Calculated properties

| Formula | Symmetry | System | Method | Remark | Result |
|---|---|---|---|---|---|
| protonolysis reaction TaF₅ + HN(CH₃)₂ → Ta(N(CH₃)₂)F₄ + HF in the gas phase | - | - | r2SCAN-D4//ωB97X-D3(BJ) | the same calculation in ωB97M-V missed its lab check on activation energies; the saddle lies below the separated products | enthalpy of activation at 298 K (singlet pathway, from separated reactants) 40.5 kJ/mol |
| single Mo atom on suspended single-layer 1H-MoS₂ with one V_S in the top face | - | - | rev-vdW-DF2 on r2SCAN+rVV10 geometries | not checked against measurements; from below, a trap on the path costs more to leave; assumes that the spin changes freely | top-to-bottom penetration barrier (E_b) from the as-landed adsorbed state 3.34 eV; energy barrier for penetration through the sheet from below, measured from the landing site 1.02 eV |
| a-SiO₂ (4.1 OH/nm²) | - | reaction MoF6 → MoF5* + F* at a full inhibitor layer of acetic acid (bound by AcOH + OH* → C2H3O2* + H2O; 3.4 per nm²), less one molecule per cell,, surface cell area 1.45 nm², p = 10 Pa | transition-state theory on r2SCAN+rVV10 | not checked against measurements; an unconfirmed saddle; one patch of a glass that a learned potential made; the slab has a lower form; with estimated vibrations | lg(A/s⁻¹) for the forward reaction of the adsorbed reactant, T = 400 °C 13.2; decadic logarithm of the rate coefficient in s⁻¹ for reaction out of the adsorbed state at 400 °C 3.8 |
| reaction AlH2(Cp)* → AlH2* + (Cp)* on Al-terminated RuAl(100) | - | - | RPBE//rev-vdW-DF2 | - | reaction barrier measured from the adsorbed reactant 0.77 eV; E_a,app (from the gas-phase reactant) -0.83 eV |
| scission of the Si-N bond of Si(NH₂)₃-NHSiH₃ (a Si3N4 model cluster) by OH⁻ in aqueous solution | - | 3 added explicit waters, c(etchant) = 1 mol/L, associative path instead of the lowest path located | LC-ωPBE-D3(BJ)/SMD//B3LYP-D4 | this method missed its lab check; ωB97M-V's Si-N barriers are far below those from measured etch rates | maximum Gibbs energy rise from the reactants or any minimum to a later transition state at 25 °C 69.7 kJ/mol |
| amorphous mixed oxide of indium, gallium and zinc in the atomic proportions 2:1:1 | - | O atom (bonded to 1 In, 1 Ga and 1 Zn; 3.75 Å from the defect) at an O vacancy (charge +2; the missing O was bonded to 2 In, 1 Ga and 1 Zn; nearest metals In at 2.1 Å, Zn at 2.4 Å, Ga at 2.4 Å, In at 2.7 Å and In at 3.5 Å) | r2SCAN | not checked against measurements; a learned potential made the glass; the structure isn't a minimum in HSE06; without the cell's charged background, about 0.2 eV higher per unit of positive charge; with the core hole its sign may differ | initial-state ΔBE(O 1s) vs. the O mean in the defect-free film 0.01 eV; initial-state ΔBE(O 1s) vs. the same atom without the defect -0.05 eV |
| reaction InH₂(AsH₃)(g) + e⁻ → InH₂(g) + AsH₃⁺(g) + 2e⁻ | - | - | B2GP-PLYP-D3(BJ)//ωB97X-D3(BJ) | not checked against measurements | thermodynamic threshold energy at 0 K 9.97 eV |
| Cu (copper) | Fm3̄m | step edge parallel to [11̄0] between (110) terraces, no reconstruction, monolayer-high, from the (5 5 1̄) vicinal surface with 8.9 Å wide terraces | RPBE on rescaled PBEsol geometries | the same calculation in r2SCAN+rVV10 missed its lab check | E_step per period along the step -1 meV; formation energy per unit length of step edge -0.2 meV/Å |
| sapphire (alumina) | - | substitutional W impurity at the Al site (WAl) | r2SCAN with HSE06 band edges | - | E_ZPL (hole capture, initial charge 0) 4.35 eV; E_rel (h⁺ capture at q = 0) 1.12 eV; average phonon energy for hole capture in charge state 0 95 meV; lower-bound Huang-Rhys factor for capture of a hole by the defect with charge 0 11.8; classical NMP hole-capture barrier (initial charge state 0) 2.31 eV; spectral width of the emission at T = 300 K (h⁺ capture, initial q = 0) 0.79 eV |
| interstitial C near the interface of SiO2 on the polar faces of 4H-SiC | - | 0.7 Å into the 4H-SiC from interface 2, the C face, (000-1), of 4H-SiC against SiO2, bonded to 1 C + 3 Si at charge +2, bonded to 1 C + 1 H + 2 Si at charge -2 | HSE06 | one site in one model; this method missed its lab check | Fermi level above the amorphous SiO₂ VBM at which charge states +1 and 0 have equal formation energy 3.54 eV; E_C − E_t (+1/0, a-SiO₂) 3.94 eV |
| gaseous TiCl3(OtBu) | - | name: (tert-butoxo)trichlorotitanium | PBE0-D3(BJ)//ωB97X-D3(BJ) | not checked against measurements; the ion is at best metastable | AIE 9.85 eV |
| gas-phase reaction SiH3(NiPr2) → SiH3 + NiPr2 | - | - | a collision-limit estimate on ωB97M(2)//PBE0-D3(BJ) | not checked against measurements | log10 of an upper bound on the high-pressure rate constant in s⁻¹ at 200 °C -22.1; log10 of an upper bound on the high-pressure rate constant in s⁻¹ at 300 °C -14.9; log10 of an upper bound on the high-pressure rate constant in s⁻¹ at 400 °C -9.9 |